SiHCl3 adsorbed on the Si-terminated (111) face of CoSi2 after preadsorption of 3.6 CO species per nm², surface cell area 1.12 nm²; RPBE//rev-vdW-DF2 (remark: the same calculation in rev-vdW-DF2 missed its lab check on clean surfaces); adsorbate binding energy (negative = attractive) 0.35 eV; change in adsorption energy relative to the clean surface (positive = weaker binding) 0.13 eV
Ru(dmpd)2 adsorbed on Ru(10-15) precovered with 11.8 H per nm², 1.69 nm² cell, dmpd: 2,4-dimethylpentadienyl; RPBE//rev-vdW-DF2 (remark: the same calculation in rev-vdW-DF2 missed its lab check on clean surfaces; an adsorbed state may be short-lived); adsorbate binding energy (negative = attractive) 1.29 eV